PBEsol gives a (10-10) slab of As1 Fe3 in P63/mmc, No. 194 (13.0 Å thick film) a work function of 4.61 eV. AM05 gives the (11-20) surface of CaAlSiH in P3m1 (6.2 Å film) a work function of 4.04 eV. PBEsol gives a (100) film of Fe3Ir (about 8 Å thick ({0001} on the underlying hexagonal axes), with Ru for the outermost Fe) a work function of 5.36 eV. HSE06 predicts that a (001) slab of Al1 Ca1 Ga2 in Pnma, No. 62 (16.7 Å thick film) has a work function of 3.75 eV.